trigonal cadmium magnesium telluride (CdMgTe2) (P3m1), V_{Mg}^{0} defect, 36-atom cell / PBEsol (remark: doubtful) / net spin moment of the cell: 0.482 μB / largest spin moment on one atom: 0.044 μB
orthorhombic sodium gold cadmium germanide (NaAu2CdGe2) (Imm2), (1 0 0) surface plane, 8.6 Å film / PBEsol / work function: 3.83 eV
trigonal calcium copper aluminum antimonide (CaCuAlSb2) (P3m1) / MACE-MPA-0 (machine-learned potential) / elastic constant C44: 13.03 GPa
trigonal TiMoS2Te2 (P3m1), Sb_{S} defect (next to 3 Mo), 1 in 8 / LAK (remark: doubtful: it includes the strain energy of another functional's geometry) / substitution energy: 1.90 eV
hcp Pt (P63/mmc) / PBE (remark: doubtful) / density of states within about 0.4 eV of the Fermi level: 1.611 states/eV per atom
tetragonal gallium aluminum arsenide (Ga4AlAs5) (I-4), Li_{i}^{0} defect, 30-atom cell, from the pure elements / PBEsol / defect formation energy: 0.29 eV
W (Pm-3n), (111) surface, 8.4 Å film / PBE / work function: 4.42 eV; vs experiment: W (bcc, Im-3m): work function 4.37 eV (single crystal, (111) face)
theophrastite (H2NiO2), freestanding sheet, 1 layer / LDA / net moment: 0.40 μB/atom
cubic palladium diselenide (PdSe2) (Pa-3), (1 0 0) surface plane, 9.3 Å film / LDA / mean distance to the nearest neighbour: 2.439 Å / distance between the film's outermost nuclei: 7.657 Å / shortest distance between two atoms: 2.382 Å
Si6GeC2Sn3 (Cm) / rev-vdW-DF2 / volume: 19.4 Å³/atom
α-silicon nitride (P31c), Ga_{Si} defect (site 1 of 2), 1 in 12 / MS2 (remark: doubtful: it includes the strain energy of another functional's geometry) / substitution energy: 3.89 eV
rhombohedral Fe2Co2PdPtMnNi (R3m) / MACE-MPA-0 (machine-learned potential) / shear modulus (Hill average): 63.47 GPa / Young's modulus (Hill average): 167.4 GPa / elastic constant C11: 261.0 GPa / elastic constant C12: 102.5 GPa / elastic constant C13: 91.17 GPa / elastic constant C33: 296.5 GPa
ZnWO4 (P2/c), (001) surface, 7.5 Å film / HSE06@PBE / electron affinity: 4.27 eV
hexagonal titanium palladium germanide (TiPdGe) (P-62m), (10-10) surface plane, 15.4 Å film / PBEsol / work function: 4.33 eV
trigonal zinc silicon phosphide (ZnSiP2) (P3m1), (11-20) surface plane, 5.6 Å film / MACE-MPA-0 (machine-learned potential) / surface energy: 0.43 J/m2
InGaS2, sheet / PET-MAD-S 1.6 (machine-learned potential) / energy of formation: -0.73 eV/atom
trigonal Nb2CN (P3m1) / PBE / density of states within about 0.4 eV of the Fermi level: 0.613 states/eV per atom
trigonal tantalum tungsten sulfide (TaWS4) (P-3m1), Sc_{Ta} defect, 1 in 6 / PBE+D3(BJ) / lattice constant a: 3.246 Å / lattice constant c: 24.05 Å / mean distance from the doped site to its 6 nearest neighbours: 2.516 Å / change in volume per atom: 0.914 %
monoclinic YInB2N4 (0 1 0) surface (Cm), 5.8 Å film / PBE / surface energy: 0.43 J/m2
ω-tungsten diboride, C_{i}^{0} defect, 48-atom cell, B-rich / PBE / defect formation energy: 5.08 eV
orthorhombic lead tetrafluorostannate (PbSnF4) (C2221), Sb_{Sn} defect, 1 in 4 / LDA (remark: doubtful) / net spin moment of the cell: 0.334 μB / largest spin moment on one atom: 0.071 μB
SnSiGe4N8 (C2/m) / PBEsol / density: 6.381 g/cm³ / mean distance to the nearest neighbour: 1.927 Å / lattice constant a: 10.13 Å / lattice constant b: 5.840 Å / lattice constant c: 5.896 Å / β of the conventional cell: 125.0 °
InSbSe3 (R3m) / PET-MAD-S 1.6+D3(BJ) (machine-learned potential) (remark: without LO-TO splitting) / top optical phonon: 214 cm-1
tetragonal lead zinc oxide (PbZnO2) (P4mm), freestanding sheet, 4 layers / rVV10 (remark: doubtful) / work function: 4.68 eV